First-principles data

NbRuRhPd (Pmmm) by DFT (r2SCAN) => electrons per atom (filled shells, Pd 4d) 9.1, band centre from the Fermi level (filled shells, Pd 4d) -3.97 eV
C16H6N4O4 (P21) by r2SCAN+rVV10 => electron effective mass 3.40 m_e
Li2PbHgBr6 (R3) by r2SCAN with spin–orbit coupling => valence spin splitting 97 meV, conduction spin splitting 37 meV, conduction spin splitting coefficient α 0.32 eV Å
F6 O1 Zn4 (P63mc) by DFT (r2SCAN) => hole mass (in the ab plane) 4.4 m_e, hole mass (along c) 3.2 m_e
Co4 Mg1 Ti5 (P4/mmm) by DFT (r2SCAN) => plasma frequency 2.55 eV, rms Fermi velocity 2.54 ×10⁵ m/s, resistivity times mean free path 22.6 ×10⁻¹⁶ Ω m², lowest plasma frequency 0.44 eV, highest plasma frequency 3.11 eV, resistivity times mean free path along best axis 15.3 ×10⁻¹⁶ Ω m²
Np2 Rb2 S6 Zn1 (C2/m) by r2SCAN+rVV10 => formation energy -1.54 eV/atom
Ga4 Ir1 Rh1 Sc2 (Amm2) by DFT (r2SCAN) => states at Fermi level with spin-orbit coupling 0.55 per eV per atom
AgCdInSe3 (Cm) by r2SCAN+rVV10 shifted to the HSE06 gap => refractive index at 589 nm (along b) 2.52, refractive index at 589 nm (at 12° from a) 2.82, refractive index at 589 nm (at 37° from c) 2.85